First-principles data

formula & space group & system & functional & result & observed \\
\hline
monoclinic CrSi11O25 & No. 5 & - & r²SCAN & magnetic moment 0.0 Bohr magnetons per atom & - \\
hexagonal Zr3B2N2 & No. 194 & - & r²SCAN & formation energy from the elements -1.6 eV per atom & - \\
rhombohedral Sb2Te3 & - & - & HSE06 & calculated Eg 0.5 eV & band gap = 0.3 eV (300 K) \\
tetragonal Zn16PbSn7Si8P32 & No. 81 & - & DD-r²SCANH with spin-orbit coupling & calculated Eg 1.7 eV & - \\
tetragonal La4O4TeSe & No. 123 & - & r²SCAN & V/N 22 Å³ per atom & - \\
tetragonal CsPtGa4Sn2 intermetallic & No. 123 & - & r²SCAN+rVV10 & formation energy from the elements -0.3 eV per atom & - \\
Na3PbNb4O12 & Im-3 & (611) surface & r²SCAN & E_surf 1.1 J/m2 & - \\
cubic NaPrTe2 (sodium praseodymium telluride) & No. 227 & - & r²SCAN+rVV10 & modulus of elasticity in shear 20 GPa; Young's modulus of elasticity 50 GPa & - \\